The (010) surface of GeSiN2O (space group Cc) (11.3 Å film) was studied in DFT-HSE06, where its electron affinity χ equals 3.47 eV.

The (11-20) surface of In2Al2BAs5 (space group R3m) (4.0 Å film) was studied in TM, where its electron affinity χ equals 3.75 eV.

Within TASK, the (010) surface of CsBr3 (space group Pnma) (16.4 Å film) is found to have an electron affinity χ of 3.61 eV.

Within DFT-r2SCAN, the (100) surface of CdSnO2 (space group P21/m) (11.9 Å film) is found to have an electron affinity χ of 3.19 eV.